DFT results

Compound & Space group & Theory & Result \\
\hline
YbIn2Sn & P4/mmm & DFT-r2SCAN & minimum eigenvalue of the electron-phonon resistivity tensor ρ_e-ph at 300 K 12.29 micro-ohm cm; resistivity anisotropy ρ_max/ρ_min 1.21; Ziman resistivity ρ_e-ph at T = 77 K (r²SCAN) 2.82 micro-ohm cm; r2SCAN phonon-limited TCR at 300 K 0.342 % per K \\
PtPdLi2H2 & Pmmm & DFT-r2SCAN & minimum eigenvalue of the electron-phonon resistivity tensor ρ_e-ph at 300 K 2.29 micro-ohm cm; resistivity anisotropy ρ_max/ρ_min 2.18; Ziman resistivity ρ_e-ph at T = 77 K (r²SCAN) 0.43 micro-ohm cm; r2SCAN phonon-limited TCR at 300 K 0.521 % per K; τ_Drude (300 K, r2SCAN) 25.3 fs; plasma energy ħω_p (r2SCAN) 7.46 eV \\
Bi2Ni & Fm-3m & DFT-r2SCAN & minimum eigenvalue of the electron-phonon resistivity tensor ρ_e-ph at 300 K 12.26 micro-ohm cm; resistivity anisotropy ρ_max/ρ_min 1.00; Ziman resistivity ρ_e-ph at T = 77 K (r²SCAN) 2.58 micro-ohm cm; r2SCAN phonon-limited TCR at 300 K 0.343 % per K; τ_Drude (300 K, r2SCAN) 14.0 fs; plasma energy ħω_p (r2SCAN) 5.35 eV \\
GaLa3N & R-3c & DFT-PBEsol & minimum eigenvalue of the electron-phonon resistivity tensor ρ_e-ph at 300 K 54.91 micro-ohm cm; resistivity anisotropy ρ_max/ρ_min 1.12; phonon-limited electrical resistivity at 77 K from the Ziman formula 11.67 micro-ohm cm; phonon-limited TCR at 300 K 0.352 % per K; Drude scattering time τ at 300 K 6.7 fs; plasma frequency (PBEsol) 3.59 eV \\
SnCuLa & P6_3/mmc & DFT-r2SCAN & minimum eigenvalue of the electron-phonon resistivity tensor ρ_e-ph at 300 K 25.18 micro-ohm cm; resistivity anisotropy ρ_max/ρ_min 3.88; Ziman resistivity ρ_e-ph at T = 77 K (r²SCAN) 6.52 micro-ohm cm; r2SCAN phonon-limited TCR at 300 K 0.348 % per K; τ_Drude (300 K, r2SCAN) 36.2 fs; plasma energy ħω_p (r2SCAN) 2.01 eV \\
LiB & P63/mmc & DFT-r2SCAN & minimum eigenvalue of the electron-phonon resistivity tensor ρ_e-ph at 300 K 4.52 micro-ohm cm; resistivity anisotropy ρ_max/ρ_min 10.07; Ziman resistivity ρ_e-ph at T = 77 K (r²SCAN) 1.10 micro-ohm cm; r2SCAN phonon-limited TCR at 300 K 0.425 % per K; τ_Drude (300 K, r2SCAN) 17.8 fs; plasma energy ħω_p (r2SCAN) 4.93 eV \\
AlB2-type YB2 & P6/mmm & DFT-r2SCAN & minimum eigenvalue of the electron-phonon resistivity tensor ρ_e-ph at 300 K 14.10 micro-ohm cm; resistivity anisotropy ρ_max/ρ_min 1.11; Ziman resistivity ρ_e-ph at T = 77 K (r²SCAN) 1.00 micro-ohm cm; r2SCAN phonon-limited TCR at 300 K 0.481 % per K; τ_Drude (300 K, r2SCAN) 12.4 fs; plasma energy ħω_p (r2SCAN) 5.21 eV \\
shandite-type Tl2Pd3S2 & - & DFT-PBEsol & minimum eigenvalue of the electron-phonon resistivity tensor ρ_e-ph at 300 K 53.36 micro-ohm cm; resistivity anisotropy ρ_max/ρ_min 1.01; phonon-limited electrical resistivity at 77 K from the Ziman formula 10.52 micro-ohm cm; phonon-limited TCR at 300 K 0.35 % per K; Drude scattering time τ at 300 K 10.5 fs; plasma frequency (PBEsol) 2.94 eV \\
Ba2Bi & I4/mmm & DFT-r2SCAN & minimum eigenvalue of the electron-phonon resistivity tensor ρ_e-ph at 300 K 80.91 micro-ohm cm; resistivity anisotropy ρ_max/ρ_min 12.58; Ziman resistivity ρ_e-ph at T = 77 K (r²SCAN) 27.80 micro-ohm cm; r2SCAN phonon-limited TCR at 300 K 0.337 % per K; τ_Drude (300 K, r2SCAN) 13.1 fs; plasma energy ħω_p (r2SCAN) 1.79 eV \\
AlPt5P & P4/mmm & DFT-PBEsol & minimum eigenvalue of the electron-phonon resistivity tensor ρ_e-ph at 300 K 14.90 micro-ohm cm; resistivity anisotropy ρ_max/ρ_min 1.57; phonon-limited electrical resistivity at 77 K from the Ziman formula 3.94 micro-ohm cm; phonon-limited TCR at 300 K 0.35 % per K; Drude scattering time τ at 300 K 27.6 fs; plasma frequency (PBEsol) 3.00 eV \\
Co2HfSi2 & I4/mmm & DFT-r2SCAN & minimum eigenvalue of the electron-phonon resistivity tensor ρ_e-ph at 300 K 7.59 micro-ohm cm; resistivity anisotropy ρ_max/ρ_min 2.41; Ziman resistivity ρ_e-ph at T = 77 K (r²SCAN) 1.72 micro-ohm cm; r2SCAN phonon-limited TCR at 300 K 0.387 % per K; τ_Drude (300 K, r2SCAN) 19.1 fs; plasma energy ħω_p (r2SCAN) 4.53 eV \\
Ni2BaGe & P6_3/mmc & DFT-PBEsol & minimum eigenvalue of the electron-phonon resistivity tensor ρ_e-ph at 300 K 15.34 micro-ohm cm; resistivity anisotropy ρ_max/ρ_min 14.46; phonon-limited electrical resistivity at 77 K from the Ziman formula 4.29 micro-ohm cm; phonon-limited TCR at 300 K 0.35 % per K; Drude scattering time τ at 300 K 9.1 fs; plasma frequency (PBEsol) 4.93 eV \\
Sn2Al2Ba3 & Immm & DFT-r2SCAN & minimum eigenvalue of the electron-phonon resistivity tensor ρ_e-ph at 300 K 52.40 micro-ohm cm \\
MoTiH4 & R-3m & DFT-PBEsol & minimum eigenvalue of the electron-phonon resistivity tensor ρ_e-ph at 300 K 18.52 micro-ohm cm; resistivity anisotropy ρ_max/ρ_min 2.16; phonon-limited electrical resistivity at 77 K from the Ziman formula 2.77 micro-ohm cm; phonon-limited TCR at 300 K 0.38 % per K; Drude scattering time τ at 300 K 10.0 fs; plasma frequency (PBEsol) 4.65 eV \\
Ca2Pd3Cd & R-3m & DFT-PBEsol & minimum eigenvalue of the electron-phonon resistivity tensor ρ_e-ph at 300 K 7.34 micro-ohm cm; resistivity anisotropy ρ_max/ρ_min 1.72; phonon-limited electrical resistivity at 77 K from the Ziman formula 1.96 micro-ohm cm; phonon-limited TCR at 300 K 0.349 % per K; Drude scattering time τ at 300 K 26.6 fs; plasma frequency (PBEsol) 4.26 eV \\
InAg5Li2 & P4/mmm & DFT-PBEsol & minimum eigenvalue of the electron-phonon resistivity tensor ρ_e-ph at 300 K 4.33 micro-ohm cm; resistivity anisotropy ρ_max/ρ_min 1.27; phonon-limited electrical resistivity at 77 K from the Ziman formula 0.95 micro-ohm cm; phonon-limited TCR at 300 K 0.36 % per K; Drude scattering time τ at 300 K 16.5 fs; plasma frequency (PBEsol) 7.66 eV \\